When a T-phase (P42/nmc) HfO₂ (001) film with 6 layers of metal ions and vacuum on both sides (indexed on a 3.6 × 3.6 × 5.2 Å cell, with 2 × (O replaced by 2 F) on each face per 25 Å² cell) is calculated with one-shot HSE06 on r2SCAN+rVV10 orbitals and geometries (remark: not checked against measurements; it may have no barrier to the lower form; only metastable; the k-mesh can miss a band edge), the electron affinity E_vac − E_C (bulk E_C, avg. of both faces) is 3.08 eV.